Simulation summary

r2SCAN+rVV10 predicts that a (0001)-cut slab of B4 (wurtzite, P63mc) GaN with 6 cationic layers and vacuum on both sides ((2×2) surface cell, OH⁻ on the positive face and H⁺ on the negative face, 3 of each added per 35 Å²) (remark: not checked against measurements) has a surface stress along the cell's 6.37 Å edge (positive if tensile) of 0.14 N/m, a surface stress perpendicular to the cell's 6.37 Å edge (positive if tensile) of 0.87 N/m and a magnitude of the shear surface stress along the cell's 6.37 Å edge of 0.78 N/m.